Computed values

The band of the O-H stretch of weakly hydrogen-bonded OH bonded to Si (one mode per cell) at the reacting site before the step Si-O-H* + HfCl4 → Si-O-HfCl3* + HCl (earlier: SiCl4 binds at O-H and loses Cl as HCl, then H2O replaces the grafted group's Cl with OH, releasing HCl (three times)) on OH-terminated α-cristobalite SiO2(101) with 4.9 single Si-OH groups per nm² (1.6 nm² cell) was studied in PBEsol (remark: such values missed their lab check in r2SCAN+rVV10), where its harmonic normal-mode frequency equals 3628 cm-1. Within r2SCAN molecular dynamics, the recoil ejection of GeH from the surface of Ge(100)-(2×1), with one H on each dimer atom (kick 25° from the outward normal at a random open azimuth to the group GeH as a whole, which has 3 Ge-Ge bonds to the surface and whose Ge lies 1.45 Å below the highest atom, 1.28 nm² cell at 0 K, one trajectory after a recoil of 7.703 eV) is found to have a max. GeH restoring force of 3.81 eV/Å, an outward normal displacement Δz of GeH at the force maximum of 0.980 Å, a polar ejection angle θ of GeH at the moment of escape of 34 °, an in-plane centre-of-mass kinetic energy of the GeH group as it comes free of 0.27 eV, a rovibrational kinetic energy of GeH as it clears the surface of 0.40 eV and a kinetic energy of the substrate when the GeH group clears the surface of 0.31 eV. Within r2SCAN+rVV10//rev-vdW-DF2, the reaction Ru(Me-amd)2(CO)2* → Ru(Me-amd)(CO)2* + Me-amd* on Ru(0001) precovered with 5.0 CH3 per nm² (1.59 nm² cell, Me-amd: N,N'-dimethylacetamidinate) (remark: the same calculation in rev-vdW-DF2 missed its lab check on clean surfaces' barriers; the clean surface was searched harder than the layer; DFT didn't follow the whole path; it binds differently on the clean surface) is found to have a change in transition-state energy from the clean surface, with both energies relative to the gas of 3.06 eV. Within PBEsol ΔSCF on r2SCAN+rVV10 geometries, a surface O atom (bonded to 2 Ga, and to Si of the adsorbate; level with the adsorbate-free surface's top heavy atom) beside reacted SiH2I2 (split into SiH2 (on O) and 2 × I (on Ga)) on adsorbate-free β-Ga2O3(010) (coverage 0.73 per nm²) (remark: its lab check passed, but had no case like this; the surface is metastable, as it has a lower form; other products may be lower) is found to have a BE(O 1s) relative to E_vac of the surface prior to adsorption (single-line experimental calibration) of 537.84 eV and an O 1s binding energy shift relative to the substrate peak of 1.42 eV. Within r2SCAN+rVV10, the reaction O-H* + AsCl3 → O-AsCl2* + HCl (first ligand exchange) on hydroxylated monoclinic HfO2(-111), with 2.3 terminal OH and 2.3 bridging OH per nm² (1.31 nm² cell) (remark: the reference surface relaxed to a lower form; the surface rearranged as it relaxed; charges from the smooth valence density) is found to have a transition-state Bader charge of the reacting arsenic atom of 1.53 e and a transition-state Bader charge of the reacting chlorine atom of -0.57 e. Iron at the zinc position in ordered Mg0.5Zn0.5O [Pmc21, No. 26] (an ordered alloy, in the growth that favours it most, with chemical potentials relative to the elements of 0 eV for Fe and -0.4 eV for Zn) was studied in r2SCAN with HSE06 band edges (remark: the host itself is unstable; the chemical potentials are unsure; not checked against measurements), where its formation energy at the VBM for charge state +1 equals -2.66 eV, its formation energy at the VBM for charge state 0 equals 0.59 eV and its ΔHf (EF = E_VBM + Eg/2) equals -0.72 eV. Within r2SCAN+rVV10, the band of the wag of NH2 bonded to Hf (mixed with the torsion of NH2 bonded to Hf; the lower in wavenumber of 2 such; one mode per cell) at the reacting site after the step N-Hf(NH2)(NMe2)2* + NH3 → N-Hf(NH2)2(NMe2)* + HNMe2 (earlier: Hf(NMe2)4 binds at N-H and loses NMe2 as HNMe2, then NH3 replaces the grafted group's NMe2 with NH2, releasing HNMe2) on β-Si3N4(0001) with 6.0 NH2 and 6.0 NH per nm² (1.5 nm² cell) (remark: the product may have lower forms; less sure, as it couples to atoms that were held) is found to have a weight of the assigned motion in the band of 57 %. Within HSE06 on r2SCAN geometries, a Ga atom (bonded to 4 O; 3.04 Å from the defect) at an O vacancy holding two H (charge +2; as one H on metal and a hydroxyl; the missing O was bonded to 1 In and 2 Ga; nearest metals Ga at 1.9 Å, In at 2.2 Å, Ga at 2.5 Å, Ga at 2.8 Å and Ga at 3.6 Å) in amorphous In-Ga mixed oxide with a molar In-to-Ga ratio of 1:2 (remark: such values missed their lab check; a learned potential made the glass) is found to have a gallium-71 quadrupolar coupling C_Q of -16.8 MHz.